C on an interstitial site at the (131) twin boundary in C54-structured TiSi2, 0.73 nm² of boundary area per solute atom, cell axes in order of increasing length a, b, c; RPBE (remark: not checked against measurements); segregation energy at the most stable site, relative to an interstitial site in bulk TiSi2 (negative = favourable): -1.25 eV
interstitial O at the coincidence interface of C54 TiSi2(001) with Ru(0001), most stable interstitial site, one solute atom per 0.79 nm², matched at 1:3 surface cells, rotated by 29.9°, Ru strained by 2% and 1.4%, with a the shortest axis and c the longest; r²SCAN (remark: not checked against measurements; an idealized interface, with no sites tried inside the Ru); energy change on segregation from an interstitial site in bulk TiSi2 (negative if energetically favourable): -0.56 eV